DFT results

At the ωB97M-V//ωB97X-D3(BJ) level, the gas-phase dissociation OCH3⁻ → CH3 + O⁻ (parent molecule: methoxy radical) (remark: not checked against measurements) shows a dissociation energy at 0 K of 3.93 eV.

According to B2GP-PLYP-D3(BJ)//ωB97X-D3(BJ), the gas-phase electron-impact dissociative ionization e + WO₂F₂ → WOF₂⁺ + O + 2e (remark: not checked against measurements) has a thermochemical threshold energy at 0 K of 16.40 eV.

At the DD-RSH-CAM level, a substitutional Li impurity at the Zr site in monoclinic zirconia (space group P2₁/c) shows a transition level above valence band (+1/0) of 2.25 eV, a transition level below conduction band (+1/0) of 4.04 eV, a transition level above valence band (0/-3) of 2.38 eV and a transition level below conduction band (0/-3) of 3.91 eV.

According to HSE06-D3(BJ)//r²SCAN+rVV10, TiCl4 adsorbed on a full inhibitor layer of acetic acid (bound by AcOH + OH* → C2H3O2* + H2O; 3.4 per nm²), less one molecule per cell, on amorphous SiO2 with 4.1 OH per nm² (1.45 nm² cell) (remark: not checked against measurements; one patch of a glass that a learned potential made; the slab has a lower form) has a molecular adsorption energy (negative if bound) of -0.83 eV.

At the PBE0-D3(BJ)//ωB97X-D3(BJ) level, the gas-phase dissociative ionization e⁻ + Mo(NtBu)2Cl2 → Mo(NtBu)Cl2⁺ + NtBu + 2 e⁻ (remark: not checked against measurements; the double hybrid and the other functionals disagree) shows a thermochemical threshold energy at 0 K of 12.12 eV.

At the PBE0-D3(BJ)//ωB97X-D3(BJ) level, the gas-phase ion-pair formation e⁻ + Co(CO)(NO)(OH2) → Co(NO)(OH2)⁻ (as loosely held pieces) + CO⁺ + e⁻ (remark: not checked against measurements) shows a thermochemical threshold energy at 0 K of 14.87 eV.

According to r²SCAN+rVV10, HCl-dosed m-HfO₂(-111), initially clean, at an uptake of 0.8 HCl nm⁻² (surface unit cell of 1.31 nm²) has a number of broken back bonds in the cell of 0.0.

At the transition-state theory on HSE06-D3(BJ)//r²SCAN+rVV10 with a CCSD(T) cluster correction level, the reaction H2(g) + Cl* → H* + HCl(g) (exchange with a surface group; the two bonds swap partners) at a surface Ge atom next to Si on Cl-covered Si(001)-2×1 (2.36 nm² cell) (remark: not checked against measurements; other bonds change too) shows a log10 of the rate of crossing the barrier in s⁻¹ (from the gas at 1 Torr, per free site, 400 °C) of -10.8, a log10 of the rate of crossing the barrier in s⁻¹ (from the gas at 1 Torr, per free site, 600 °C) of -7.4, a log10 of the rate of crossing the barrier in s⁻¹ (from the gas at 1 Torr, per free site, 800 °C) of -5.2 and a log10 of the rate of crossing the barrier in s⁻¹ (from the gas at 1 Torr, per free site, 1000 °C) of -3.8.

According to r²SCAN, Hf-doped β-Ga₂O₃ (C2/m, 1.67% of Ga sites substituted, 6.3×10²⁰ cm⁻³) (charge-neutral periodic doping, site bonded to 6 oxygen atoms, cell fixed to the undoped r2SCAN lattice, no spin-orbit interaction) (remark: not checked against measurements) has a mean energy of the Hf d level in the conduction band (above the valence band edge) of 5.78 eV, a bottom of the Hf d level in the conduction band (above the valence band edge) of 5.33 eV, a top of the Hf d level in the conduction band (above the valence band edge) of 6.14 eV, a filling of the Hf d level in the conduction band of 0.0 % and a share on Hf of the Hf d level in the conduction band of 44 %.

According to PBE0-D3(BJ)//ωB97X-D3(BJ), gaseous SiH(OEt)3 (name: triethoxysilane) (remark: not checked against measurements) has a vertical ionization energy of 9.77 eV and an adiabatic ionization energy of 9.25 eV.

According to HSE06 on r²SCAN+rVV10 geometries, SnS-structured monolayer GeSe (strained by -2% along armchair and clamped along zigzag, atoms relaxed from a polar structure) (remark: not checked against measurements) has an in-plane 2D polarization of 478 pC/m and an effective charge of a metal atom over its polar displacement of 4.8 e.

At the r²SCAN level, the complex formed by a substitutional P impurity at the N site and a H interstitial in gallium nitride (GaN) (charge -1, atom: P with 4 Ga at 2.20 to 2.25 Å, part of the defect) shows a Bader charge of P (ground state) of -1.04 e.

At the ωB97X-D3(BJ) level, gaseous SiH3(OCH2CF3)⁺ (doublet, in loosely held pieces, cation of: (2,2,2-trifluoroethoxy)silane) shows a zero-point energy of 1.785 eV.

At the r²SCAN+rVV10 level, a surface Mo atom (bonded to 10 Mo, and to N and Ta of the adsorbate; 0.2 Å above the adsorbate-free surface's top heavy atom) beside reacted Ta(NMe2)5 (split into C8H24N4Ta (on Mo) and C2H6N (on Mo)) on bare Mo(110) (coverage 0.89 per nm²) (remark: other products may be lower) shows a shortest bond length Mo-Mo of 2.61 Å, a longest bond length Mo-Mo of 3.26 Å, a bond length Mo-N (to the adsorbate) of 2.25 Å and a bond length Mo-Ta (to the adsorbate) of 3.50 Å.

According to rev-vdW-DF2, the reaction Ir(EtCp)(chd)* → Ir(cyclo[C(CHCH3)CHCHCHCH])(chd)* + H* on Ir(111) (chd: 1,3-cyclohexadiene) has a C-H distance in the transition state (breaking bond) of 1.44 Å, a magnitude of the transition state's imaginary frequency (rigid slab) of 763 cm-1, a net Bader charge on the adsorbate in the transition state of 0.31 e and a zero-point correction to the forward barrier of -0.11 eV.

At the r²SCAN with spin–orbit coupling + Boltzmann transport with a constant mean free path level, Sr3Rh8B6 (space group Fmmm) (r2SCAN structure, axes a < b < c) (remark: the same calculation in r2SCAN missed its lab check) shows an apparent carrier density from the size of the mean Hall coefficient at 295 K of 1.46 ×10²² cm⁻³ and a Hall mobility at 295 K per nm of mean free path of 1.92 cm²/(V s).